At the r2SCAN+DMFT at 600 K with U = 1 eV and J = 0.1 eV level, Cu3Rh4O8 in R-3m (u: 1.0, j: 0.1, double counting: following, bands: r2scan, kelvin: 600) (remark: with mostly assumed scattering) shows a κ_e(600 K) from paramagnetic DMFT of 1.4 W/mK. At the r2SCAN+DMFT at 600 K with a fixed double counting level, tetragonal MnFeSi₄ in P4/mmm (remark: with mostly assumed scattering) shows a κ_e(600 K) from paramagnetic DMFT of 11.7 W/mK. According to r2SCAN+DMFT at 600 K with a fixed double counting, monoclinic Dy₄VMn₃B₁₆ in Pm (double counting: fixed, bands: r2scan, kelvin: 600) (remark: with mostly assumed scattering) has a κ_e(600 K) from paramagnetic DMFT of 4.6 W/mK. According to r2SCAN+DMFT at 600 K with a fixed double counting, ScCo4Cd in F-43m (double counting: fixed, bands: r2scan, kelvin: 600) (remark: with mostly assumed scattering) has a κ_e(600 K) from paramagnetic DMFT of 20.6 W/mK. According to r2SCAN+DMFT at 600 K with a fixed double counting, tetragonal Ni₈Pd in I4/mmm (double counting: fixed, bands: r2scan, kelvin: 600) (remark: with mostly assumed scattering) has a κ_e(600 K) from paramagnetic DMFT of 74.1 W/mK. According to r2SCAN+DMFT at 600 K with a fixed double counting, tetragonal BaRu₂Sb₂ in I4/mmm (double counting: fixed, bands: r2scan, kelvin: 600) (remark: with mostly assumed scattering) has a κ_e(600 K) from paramagnetic DMFT of 18.0 W/mK. At the r2SCAN+DMFT at 600 K with J = 1 eV and a fixed double counting level, hexagonal ErCoGe in P-62m (j: 1.0, double counting: fixed, bands: r2scan, kelvin: 600) (remark: with mostly assumed scattering) shows a κ_e(600 K) from paramagnetic DMFT of 9.2 W/mK. At the r2SCAN+DMFT at 600 K level, cubic RuO₂ in Pa-3 (double counting: following, bands: r2scan, kelvin: 600) (remark: with mostly assumed scattering) shows a κ_e(600 K) from paramagnetic DMFT of 15.3 W/mK.